{"compound": "ZrIrLiAl", "space_group": "F-43m, no. 216", "system": "on the lattice of ZrIrCuAl", "method": "PBEsol", "avg. NN distance rNN [Å]": 2.710, "Li-site bond length averaged over the 8 nearest neighbours [Å]": 2.710}
{"compound": "CuInPbTe₃Se", "space_group": "P1, no. 1", "system": "on the lattice of CuInSnTe3Se", "method": "r2SCAN", "avg. NN distance rNN [Å]": 2.553, "Pb-site bond length averaged over the 4 nearest neighbours [Å]": 2.852}